Simulation summary

With DFT (r2SCAN), we obtain for rhombohedral GaCo₈Fe₄Si₃ [R3̄m] a ħω_p of 5.66 eV, a square root of the mean-square Fermi velocity of 9.48 ×10⁵ m/s, a product of electrical resistivity ρ and carrier mean free path λ of 14.8 ×10⁻¹⁶ Ω m², an ω_p,min of 5.16 eV, a maximum Drude plasma frequency of 5.90 eV and a best-axis ρλ of 13.4 ×10⁻¹⁶ Ω m². With r2SCAN+rVV10, we obtain for tetragonal Sn₄AgTe₅ [I4/mmm] a ħω_p of 3.35 eV, a square root of the mean-square Fermi velocity of 5.62 ×10⁵ m/s, a product of electrical resistivity ρ and carrier mean free path λ of 26.5 ×10⁻¹⁶ Ω m², an ω_p,min of 3.16 eV, a maximum Drude plasma frequency of 3.70 eV and a best-axis ρλ of 22.2 ×10⁻¹⁶ Ω m². Calculations on RhPt6Cu [P4/mmm] with DFT (r2SCAN) yield a ħω_p of 5.83 eV, a square root of the mean-square Fermi velocity of 4.34 ×10⁵ m/s, a product of electrical resistivity ρ and carrier mean free path λ of 7.21 ×10⁻¹⁶ Ω m², an ω_p,min of 5.08 eV, a maximum Drude plasma frequency of 6.17 eV and a best-axis ρλ of 6.57 ×10⁻¹⁶ Ω m². Calculations on ZrTi5Zn4 [P4/mmm] with DFT (r2SCAN) yield a ħω_p of 2.39 eV, a square root of the mean-square Fermi velocity of 2.62 ×10⁵ m/s, a product of electrical resistivity ρ and carrier mean free path λ of 24.9 ×10⁻¹⁶ Ω m², an ω_p,min of 1.00 eV, a maximum Drude plasma frequency of 2.84 eV and a best-axis ρλ of 18.1 ×10⁻¹⁶ Ω m². With DFT (r2SCAN), we obtain for hexagonal Ni₆ScP₄ [P6̄m2] a ħω_p of 3.30 eV, a square root of the mean-square Fermi velocity of 3.62 ×10⁵ m/s, a product of electrical resistivity ρ and carrier mean free path λ of 17.2 ×10⁻¹⁶ Ω m², an ω_p,min of 2.99 eV, a maximum Drude plasma frequency of 3.84 eV and a best-axis ρλ of 13.0 ×10⁻¹⁶ Ω m². With DFT (r2SCAN), we obtain for trigonal Pt₂PdSrSi₂ [P3̄m1] a ħω_p of 5.84 eV, a square root of the mean-square Fermi velocity of 7.86 ×10⁵ m/s, a product of electrical resistivity ρ and carrier mean free path λ of 13.1 ×10⁻¹⁶ Ω m², an ω_p,min of 1.42 eV, a maximum Drude plasma frequency of 7.08 eV and a best-axis ρλ of 9.15 ×10⁻¹⁶ Ω m². Calculations on cubic ZnTi₃ [Pm3̄m] with DFT (r2SCAN) yield a ħω_p of 2.49 eV, a square root of the mean-square Fermi velocity of 2.02 ×10⁵ m/s and a product of electrical resistivity ρ and carrier mean free path λ of 18.2 ×10⁻¹⁶ Ω m². Calculations on tetragonal Al₈Cr₄La [I4/mmm] with DFT (r2SCAN) yield a ħω_p of 2.02 eV, a square root of the mean-square Fermi velocity of 3.26 ×10⁵ m/s, a product of electrical resistivity ρ and carrier mean free path λ of 40.6 ×10⁻¹⁶ Ω m², an ω_p,min of 1.63 eV, a maximum Drude plasma frequency of 2.19 eV and a best-axis ρλ of 34.2 ×10⁻¹⁶ Ω m². Calculations on cubic InTa₆Sb [Pm3̄] with DFT (r2SCAN) yield a ħω_p of 3.65 eV, a square root of the mean-square Fermi velocity of 2.59 ×10⁵ m/s and a product of electrical resistivity ρ and carrier mean free path λ of 11.5 ×10⁻¹⁶ Ω m². Calculations on V3MoRu2 [Cmmm] with DFT (r2SCAN) yield a ħω_p of 3.77 eV, a square root of the mean-square Fermi velocity of 3.03 ×10⁵ m/s, a product of electrical resistivity ρ and carrier mean free path λ of 11.9 ×10⁻¹⁶ Ω m², an ω_p,min of 3.64 eV, a maximum Drude plasma frequency of 3.89 eV and a best-axis ρλ of 11.4 ×10⁻¹⁶ Ω m². With DFT (r2SCAN), we obtain for cubic AlCuRhNi [F4̄3m] a ħω_p of 4.95 eV, a square root of the mean-square Fermi velocity of 5.82 ×10⁵ m/s and a product of electrical resistivity ρ and carrier mean free path λ of 13.8 ×10⁻¹⁶ Ω m². Calculations on La3FeGa5 [P-62m] with DFT (r2SCAN) yield a ħω_p of 1.57 eV, a square root of the mean-square Fermi velocity of 2.15 ×10⁵ m/s, a product of electrical resistivity ρ and carrier mean free path λ of 46.1 ×10⁻¹⁶ Ω m², an ω_p,min of 1.49 eV, a maximum Drude plasma frequency of 1.73 eV and a best-axis ρλ of 38.5 ×10⁻¹⁶ Ω m². Calculations on Ba4AuBi2 [R-3m] with r2SCAN+rVV10 yield a ħω_p of 2.00 eV, a square root of the mean-square Fermi velocity of 3.11 ×10⁵ m/s, a product of electrical resistivity ρ and carrier mean free path λ of 40.4 ×10⁻¹⁶ Ω m², an ω_p,min of 1.97 eV, a maximum Drude plasma frequency of 2.05 eV and a best-axis ρλ of 38.4 ×10⁻¹⁶ Ω m². Calculations on orthorhombic Zn₄NiBa [Immm] with DFT (r2SCAN) yield a ħω_p of 2.99 eV, a square root of the mean-square Fermi velocity of 4.07 ×10⁵ m/s, a product of electrical resistivity ρ and carrier mean free path λ of 25.1 ×10⁻¹⁶ Ω m², an ω_p,min of 2.43 eV, a maximum Drude plasma frequency of 3.30 eV and a best-axis ρλ of 21.5 ×10⁻¹⁶ Ω m². With DFT (r2SCAN), we obtain for tetragonal BiZnAu₄ [P4/mmm] a ħω_p of 6.40 eV, a square root of the mean-square Fermi velocity of 10.0 ×10⁵ m/s, a product of electrical resistivity ρ and carrier mean free path λ of 12.5 ×10⁻¹⁶ Ω m², an ω_p,min of 6.04 eV, a maximum Drude plasma frequency of 6.57 eV and a best-axis ρλ of 12.2 ×10⁻¹⁶ Ω m². With DFT (r2SCAN), we obtain for SrRh2InSi [P4/nmm] a ħω_p of 4.21 eV, a square root of the mean-square Fermi velocity of 5.83 ×10⁵ m/s, a product of electrical resistivity ρ and carrier mean free path λ of 17.5 ×10⁻¹⁶ Ω m², an ω_p,min of 4.13 eV, a maximum Drude plasma frequency of 4.25 eV and a best-axis ρλ of 15.9 ×10⁻¹⁶ Ω m². Calculations on Hf2TaNbC4 [P2/m] with DFT (r2SCAN) yield a ħω_p of 5.98 eV, a square root of the mean-square Fermi velocity of 7.50 ×10⁵ m/s, a product of electrical resistivity ρ and carrier mean free path λ of 10.6 ×10⁻¹⁶ Ω m², an ω_p,min of 5.87 eV, a maximum Drude plasma frequency of 6.13 eV and a best-axis ρλ of 10.1 ×10⁻¹⁶ Ω m². Calculations on monoclinic VSbTe₄ [C2/m] with r2SCAN+rVV10 yield a ħω_p of 2.55 eV, a square root of the mean-square Fermi velocity of 4.51 ×10⁵ m/s, a product of electrical resistivity ρ and carrier mean free path λ of 37.9 ×10⁻¹⁶ Ω m², an ω_p,min of 1.72 eV, a maximum Drude plasma frequency of 3.33 eV and a best-axis ρλ of 24.8 ×10⁻¹⁶ Ω m². With DFT (r2SCAN), we obtain for Sc2Cu3 [Fdd2] a ħω_p of 2.94 eV, a square root of the mean-square Fermi velocity of 2.58 ×10⁵ m/s, a product of electrical resistivity ρ and carrier mean free path λ of 16.0 ×10⁻¹⁶ Ω m², an ω_p,min of 2.79 eV, a maximum Drude plasma frequency of 3.03 eV and a best-axis ρλ of 14.0 ×10⁻¹⁶ Ω m². With r2SCAN+rVV10, we obtain for monoclinic LaCa₅Te₆ [C2/m] a ħω_p of 2.53 eV, a square root of the mean-square Fermi velocity of 5.66 ×10⁵ m/s, a product of electrical resistivity ρ and carrier mean free path λ of 44.2 ×10⁻¹⁶ Ω m², an ω_p,min of 2.43 eV, a maximum Drude plasma frequency of 2.62 eV and a best-axis ρλ of 41.5 ×10⁻¹⁶ Ω m². With DFT (r2SCAN), we obtain for rhombohedral Pd₉LaCa₂ [R3̄m] a ħω_p of 2.85 eV, a square root of the mean-square Fermi velocity of 3.12 ×10⁵ m/s, a product of electrical resistivity ρ and carrier mean free path λ of 21.2 ×10⁻¹⁶ Ω m², an ω_p,min of 2.17 eV, a maximum Drude plasma frequency of 3.14 eV and a best-axis ρλ of 18.5 ×10⁻¹⁶ Ω m². With r2SCAN+rVV10, we obtain for hexagonal FeTb₆Sb₂ [P6̄2m] a ħω_p of 2.02 eV, a square root of the mean-square Fermi velocity of 2.39 ×10⁵ m/s, a product of electrical resistivity ρ and carrier mean free path λ of 31.5 ×10⁻¹⁶ Ω m², an ω_p,min of 1.92 eV, a maximum Drude plasma frequency of 2.22 eV and a best-axis ρλ of 25.5 ×10⁻¹⁶ Ω m². Calculations on orthorhombic Y₃O₂N [Pnma] with DFT (r2SCAN) yield a ħω_p of 5.79 eV, a square root of the mean-square Fermi velocity of 8.22 ×10⁵ m/s, a product of electrical resistivity ρ and carrier mean free path λ of 12.4 ×10⁻¹⁶ Ω m², an ω_p,min of 5.40 eV, a maximum Drude plasma frequency of 6.17 eV and a best-axis ρλ of 10.8 ×10⁻¹⁶ Ω m². With DFT (r2SCAN), we obtain for orthorhombic Ga₄RhCa [Cmcm] a ħω_p of 4.92 eV, a square root of the mean-square Fermi velocity of 6.75 ×10⁵ m/s, a product of electrical resistivity ρ and carrier mean free path λ of 14.5 ×10⁻¹⁶ Ω m², an ω_p,min of 4.24 eV, a maximum Drude plasma frequency of 6.03 eV and a best-axis ρλ of 9.60 ×10⁻¹⁶ Ω m².